r2SCAN+rVV10 predicts that the reaction SiH2(g) → SiH2* (addition to dangling bonds; the Si atom bridges the two sites) at neighbouring atoms of two dimers in one row (bare Si and bare Si) on bare Si(001)-2×1 surface (2.36 nm² surface cell) (remark: a state with two lone dangling bonds may have a lower, spin-polarized form; a structure isn't fully relaxed) has a zero-point correction to ΔE_rxn, from the separated reactants to the product of 0.17 eV.